[PBE] TiAl2BaO6 (R-3, rhombohedral): bulk modulus K = 109 GPa
[PBEsol] ordered Cd0.25Mg0.25Zn0.5O (Pm, monoclinic): E_form = -1.66 eV per atom
[rVV10] ordered Zr0.5Ti0.5N(110) surface (P4/mmm, tetragonal), 6.7 Å slab: density of states N(E) averaged over approximately EF ± 0.2 eV = 0.473 states/eV per atom
[PBE] Hf3SSe5 (P3m1), neutral Hf vacancy (site 3 of 3), 63-atom cell (remark: doubtful: the moment doesn't fit the electron count, so bands are partly filled on this k-mesh): M_tot per cell = 0.667 Bohr magnetons, highest spin moment of any atom = 0.119 Bohr magnetons